Formula, Case, Theory, Remark, Result
adsorbed COOH on Al-terminated Al3Ti(110), -, rev-vdW-DF2, -, shortest bond from adsorbate O to surface Al 1.91 Å; shortest bond from adsorbate C to surface Al 2.06 Å; longest O-C bond length within the adsorbate 1.33 Å; O-H bond length within the adsorbate 0.98 Å
a shorted capacitor of polar (Pca21) Hf0.5Zr0.5O2 (001) between Mo(110) electrodes, "6 cation planes thick, ordered alloy, bcc Mo strained to fit the film, abrupt single-domain model, polarization counted from cubic fluorite", PBEsol on r2SCAN+rVV10 geometries, not checked against measurements; the film is so thin that its interfaces distort its middle, out-of-plane electric field in the film (negative if it opposes the polarization) -1.1 MV/cm
TiO2 in the rutile structure with 4 Ta in place of Ti and 1 vacant Ti site for every 12 formula units, "most stable configuration found, stress-free, Pm symmetry", r2SCAN+rVV10, not checked against measurements; the rutile cell can't hold a distortion that may lower it, effective coordination number of Ta 5.6; largest displacement of Ta from its ideal site 0.19 Å; largest displacement of O from its ideal site 0.21 Å
the gas-phase reaction Cr(dmap)3 → Cr(dmap)2 + dmap, dmap: 1-dimethylamino-2-propoxo, r2SCAN-D4//PBE0-D3(BJ), not checked against measurements, bond dissociation enthalpy at 298 K 274.8 kJ/mol
a-InGaZnO (In:Ga:Zn = 5:1:6) with one O atom replaced by N, "at the oxygen site with four indium nearest neighbours at 1.99, 2.19, 2.20 and 2.24 Å prior to defect formation", HSE06 (relaxed in HSE06), "a learned potential made the glass; not checked against measurements, and a related check on crystals missed; one site in one model", transition level below conduction band (+1/0) 0.60 eV; transition level below conduction band (0/-1) 1.43 eV; transition level above valence band (+1/-1) 1.11 eV; transition level above valence band (+1/0) 1.53 eV; transition level above valence band (0/-1) 0.70 eV
the gas-phase dissociative electron attachment e⁻ + TiH2 → TiH + H⁻, -, ωB97M-V//ωB97X-D3(BJ), not checked against measurements, thermochemical threshold energy at 0 K 1.99 eV
N-site As substitutional in a freestanding hexagonal BN sheet, -, DFT-HSE06, "such sites, shapes and spins missed their lab check", "net spin moment (charge -1) 1 μB; distance from the As atom to its nearest neighbour, B (charge -1) 2.03 Å; Bader charge of the As atom (charge -1) -0.38 e"
non-crystalline InGaZnO4, "O atom (bonded to 1 Ga and 2 Zn at 1.83 to 1.98 Å), pristine, quenched model 7", DFT-r2SCAN, such values missed their lab check; a learned potential made the glass, quadrupole coupling C_Q of ¹⁷O 2.62 MHz; field-gradient asymmetry η 0.72
heavily doped InGaZnO4 (R3m) in which 1.4×10²¹ tungsten atoms per cm³ replace 11.1% of the gallium atoms, "crystalline, Ga and Zn in distinct layers, ordered neutral dopants, lattice constants fixed at pristine r2SCAN values, dopant site symmetry m, SOC neglected", DFT-r2SCAN, "not checked against measurements; another form is close in energy, and other methods may prefer it", shift of the valence band edge on doping (aligned at the host's cores) -0.060 eV; spectral weight kept by the valence band edge 95 %; share of the valence band edge on W 0.5 %; spin splitting of the valence band edge (minority minus majority) 0.019 eV; shift of the conduction band edge on doping (aligned at the host's cores) 0.015 eV; spectral weight kept by the conduction band edge 98 %
the reaction cyclo[CH2CH2CH2CH2CHCH]* → cyclo[CH2CH2CH2CHCHCH]* + H* on Si-terminated TiSi(210) (axes b < c < a), -, RPBE//rev-vdW-DF2, -, activation barrier from the adsorbed reactant 1.10 eV; energy of the transition state relative to the gas-phase reactant 1.18 eV
a-Al2O3 slab with 7.2 surface OH per nm², "reaction O-H* + Ru(EtCp)2 → O-Ru(EtCp)* + EtCpH (Ru(EtCp)2 = bis(ethylcyclopentadienyl)ruthenium), 1.11 nm² supercell, gas pressure 10 Pa", transition-state theory on optB88-vdW//r2SCAN+rVV10, r2SCAN+rVV10 missed its lab check on sticking probabilities; includes a surface proton's move; one patch of a glass that a learned potential made; the slab has a lower form, "log10 of the net rate per site in s⁻¹, ignoring competing reactions (150 °C) -11.0; log10 of the net rate per site in s⁻¹, ignoring competing reactions (250 °C) -8.1; log10 of the net rate per site in s⁻¹, ignoring competing reactions (350 °C) -7.1; log10 of the net rate per site in s⁻¹, ignoring competing reactions (450 °C) -6.5"
methylated a-SiO2 (SiOCH model) with 2.8 Si-CH3 and 1.4 OH per nm², "phenylphosphonic acid adsorbed, 1.45 nm² supercell", HSE06-D3(BJ)//r2SCAN+rVV10, not checked against measurements; one patch of a glass that a learned potential made; the slab may have a lower form, molecular adsorption energy (negative if bound) -1.54 eV
aqueous-phase oxidation of Si(GeH3)(OH)2-GeH3 (a model cluster for SiGe) with H2SO5 at the Si-Ge bond, "+3 explicit H2O, [preassociated etchant] = 1 M, one-step oxidation", LC-ωPBE-D3(BJ)/SMD//B3LYP-D4, this method missed its lab check; a structure keeps a stray imaginary mode; ωB97M-V's barriers for Ge and SiGe are far above those from measured etch rates, "Gibbs energy barrier at 25 °C (largest rise from the reactants or any minimum reached first) 110.1 kJ/mol; log10 of the Eyring rate per bond in s⁻¹ (25 °C, 1 mol/L of preassociated etchant) -6.5"
amorphous indium gallium zinc oxide with an atomic ratio of In:Ga:Zn = 2:2:1, "Ga atom (bonded to 4 O at 1.82 to 1.89 Å) (the lower in coupling of 2 such), pristine, quenched model 1", HSE06 on r2SCAN geometries, such values missed their lab check; a learned potential made the glass, quadrupole coupling C_Q of ⁷¹Ga -21.1 MHz
amorphous In-Ga-Zn oxide (In:Ga:Zn = 5:1:3), "O vacancy (charge +1; the missing O was bonded to 4 In; nearest metals In at 2.0 Å, In at 2.4 Å, In at 2.6 Å, In at 2.6 Å and Zn at 3.3 Å)", LAK on r2SCAN geometries, not checked against measurements; a learned potential made the glass; it may ionize in a larger cell, "standard deviation of the whole ESR pattern from In, Ga and H hyperfine splittings 388.1 mT; standard deviation of the whole ESR pattern from In, Ga and H hyperfine splittings (without the nucleus that adds most) 20.8 mT; participation ratio of the spin (as a share of a cell of about 170 atoms) 0.042"
tetragonal polymorph of ZrO2 (P42/nmc) with germanium replacing 6.25% of the host cations, "in-plane lattice fixed to the polar phase's (111) plane at -3% biaxial strain, most stable orientation of this phase, one Zr30Ge2O64 special quasirandom structure", DFT-r2SCAN, "not checked against measurements; the tetragonal cell is distorted, and is tetragonal only on average", mean optical permittivity 4.93